Simulation summary

Task: estimate the r²SCAN result for B2 ZrCu.
Answer: charge-current spin polarization P_j (majority spin positive) -41 %, ħω_p (minimum over directions) 4.60 eV, free-carrier plasma frequency along the direction where it is highest 4.60 eV, ρ × λ 12.8 10⁻¹⁶ Ω m², ρ × λ (best axis) 12.8 10⁻¹⁶ Ω m² and resistivity times electron mean free path along the axis where the product is largest 12.8 10⁻¹⁶ Ω m²

Task: estimate the Boltzmann equation in r2SCAN+U result for CsTi₂V₃O₁₂ (R-3c) (temperature: 300).
Answer: average lattice thermal conductivity at 300 K from the Boltzmann transport equation with r2SCAN+U 1.59 W/(m·K), κ_lat along the lowest-conductivity axis (T = 300 K, BTE, r²SCAN+U) 1.48 W/(m·K), κ_lat anisotropy ratio (max/min) at 300 K from BTE calculations using r2SCAN with a Hubbard U correction 1.22, mean fractional phonon linewidth ⟨Γ/ω⟩ at T = 300 K from r²SCAN+U 5.2 % and proportion of κ_lat carried by intermode tunnelling at 300 K calculated with r2SCAN+U 53 %

Task: estimate the r2SCAN+rVV10 result for ZrTl₃(116) surface (I4/mmm).
Answer: work function 3.98 eV

Task: estimate the r2SCAN+DMFT at 600 K with no U on the anions result for Ti₃N₂Cl₂ (R-3m) (double counting: following, bands: r2scan, kelvin: 600, wavelength: 633).
Answer: band gap in the paramagnetic state (DMFT optics) 0.0 eV, DMFT-calculated reflectivity R at λ = 633 nm 55 %, α_DMFT(λ = 633 nm) 52.9 per μm, ratio of DMFT to DFT optical spectral weight up to 0.5 eV 92 %, DMFT-calculated solar-weighted absorptance of the optically smooth metal 46 % and T_vis of a 10 nm film from DMFT 52 %

Measurements on ZnAl2O4 (Fd-3m) find a thermal conductivity of 27.3 W/(m K) (ceramic, 97.0% dense, xenon flash).
Q: What does Boltzmann equation in PET-MAD, on a structure that the potential relaxed and DFT didn't give for zinc aluminate (Fd-3m) (temperature: 300)?
A: The average κ_L at 300 K (MLIP, BTE) is 25.77 W/(m·K), the phonon thermal conductivity in the direction of highest conductivity at 300 K from Boltzmann transport calculations with an ML potential is 25.77 W/(m·K), the κ_L along the lowest-κ direction at 300 K (MLIP, BTE) is 25.77 W/(m·K), the anisotropy factor κ_lat(max)/κ_lat(min) at T = 300 K from the BTE with MLIP force constants is 1.00, the average isotopically pure lattice thermal conductivity at 300 K (BTE, machine-learning potential) is 26.54 W/(m·K) and the mode-averaged relative phonon linewidth ⟨Γ/ω⟩ (MLFF + BTE, 300 K) is 0.85 %.

Q: What does Boltzmann equation in r2SCAN+rVV10, with Ca's mass set to 173 give for NaCaTmS₃ (Imm2) (temperature: 300, mass of: Ca, mass: 173.0)?
A: The κ_l,avg (300 K, BTE, r2SCAN, mass of one element modified) is 6.30 W/(m·K), the maximum directional κ_L at 300 K from the r2SCAN phonon Boltzmann transport equation with one element's mass modified is 7.56 W/(m·K), the lattice thermal conductivity along the least conductive direction at 300 K (BTE, r2SCAN, one element's atomic mass modified) is 4.33 W/(m·K), the lattice thermal conductivity anisotropy κ_max/κ_min at 300 K with one element's mass changed (BTE, r2SCAN) is 1.75, the isotopically pure average lattice thermal conductivity at 300 K (r2SCAN, BTE, one element's mass changed) is 6.38 W/(m·K) and the average phonon linewidth-to-frequency ratio at 300 K from the r2SCAN Boltzmann transport equation with the mass of one element modified is 1.67 %.

Task: estimate the r²SCAN result for Sn₅VO₃ (P2₁).
Answer: shear modulus of elasticity 27 GPa and E 69 GPa

Q: What does r²SCAN give for ordered Li₃Sc₀.₅Ga₀.₅N₂ (I2₁3)?
A: The incompressibility is 103 GPa.

Experiment gives VO(SO4) (phase not stated) a formation enthalpy of -1309 kJ/mol (298 K).
Q: What does r2SCAN+U give for alpha-VO(SO4) (P4/n)?
A: The E_f is -1.91 eV/atom.

Task: estimate the r²SCAN result for zircon-type scandium arsenate (I4₁/amd) (temperature: 300).
Answer: r2SCAN Boltzmann-transport lattice thermal conductivity κ_l along the best-conducting direction at 300 K 11.91 W/(m·K), mean κ_lat at 300 K with no phonon–isotope scattering (r2SCAN phonon BTE) 10.31 W/(m·K), τ_4ph⁻¹/τ_tot⁻¹ for heat-carrying modes (r2SCAN-BTE, T = 300 K) 6.4 %, κ-weighted median phonon MFP (r2SCAN, BTE, 300 K) 26.3 nm, phononic thermal conductivity κ_ph parallel to the crystallographic a axis at 300 K from the BTE at the r2SCAN level 9.50 W/(m·K) and phonon thermal conductivity along b at 300 K from r²SCAN Boltzmann transport calculations 9.50 W/(m·K)

Q: What does GGA-PBEsol give for NbMoCN (Pmm2)?
A: The cell volume per atom is 10.4 Å³ per atom.

Task: estimate the isotropic Eliashberg theory in r2SCAN result for Zr₅Ni₄P₄ (I4/m).
Answer: isotropic Eliashberg T_c 0.1 K

Q: What does Boltzmann equation in r2SCAN+rVV10, with W's mass set to 96 give for W₂MoS₆ (P3m1) (temperature: 300, mass of: W, mass: 96.0)?
A: The κ_l,avg (300 K, BTE, r2SCAN, mass of one element modified) is 81.26 W/(m·K), the maximum directional κ_L at 300 K from the r2SCAN phonon Boltzmann transport equation with one element's mass modified is 120.91 W/(m·K), the lattice thermal conductivity along the least conductive direction at 300 K (BTE, r2SCAN, one element's atomic mass modified) is 1.97 W/(m·K), the lattice thermal conductivity anisotropy κ_max/κ_min at 300 K with one element's mass changed (BTE, r2SCAN) is 61.38, the isotopically pure average lattice thermal conductivity at 300 K (r2SCAN, BTE, one element's mass changed) is 88.90 W/(m·K) and the average phonon linewidth-to-frequency ratio at 300 K from the r2SCAN Boltzmann transport equation with the mass of one element modified is 0.18 %.

Q: What does r²SCAN give for Sc₅HfTi₂N₈ (P2/m)?
A: The E_f is -2.11 eV/atom.

Q: What does r2SCAN+rVV10 give for Ba3Ag2Si2Te8 (I-42d)?
A: The shear modulus of elasticity is 14 GPa and the E is 36 GPa.

Task: estimate the r²SCAN result for Ni₂Be₃Si (R-3m).
Answer: cell volume per atom 9.6 Å³ per atom

Q: What does an independent-particle absorption spectrum (r2SCAN+rVV10, shifted to HSE06's gap) give for ordered In₁.₂Ga₀.₈Te₅ (C2/m)?
A: The static birefringence Δn (IPA) is 0.898, the polarization anisotropy of the absorption onset is 0.18 eV, the static refractive index in the independent-particle approximation is 3.58, the ion-clamped dielectric constant within the independent-particle approximation (IPA) is 12.82, the photovoltaic efficiency limit for an absorber thickness of 50 nm is 11.4 % and the calculated absorption onset offset E_onset − E_g is 0.60 eV.

Q: What does r²SCAN give for KCu₄Se₃(001) surface (P4/mmm)?
A: The work function is 1.90 eV.

Task: estimate the TASK result for Be5ZnAs2Se3 (C2221).
Answer: calculated min. direct gap minus E_g (TASK mGGA) 0.01 eV

Task: estimate the r2SCAN+rVV10 result for As₃N (R-3m).
Answer: net magnetic moment μ 0.00 μB/atom

Q: What does r²SCAN give for La₂Ir₂O₇ (Fd-3m)?
A: The theoretical density is 8.90 g/cm³, the energy relative to the most stable decomposition products is 22 meV/atom, the cohesive energy E_c is 6.02 eV/atom and the N(E_F) is 0.38 per eV per atom.

Q: What does r²SCAN give for VSbO₅ (P2₁/c)?
A: The incompressibility is 119 GPa.

Q: What does HSE give for Be₅PoTe₄ (I-4)?
A: The calculated bandgap energy is 2.53 eV.

Task: estimate the r²SCAN result for Al₄Ti₃SnTa₂Nb₂O₂₄ (Pm).
Answer: cell volume per atom 10.5 Å³ per atom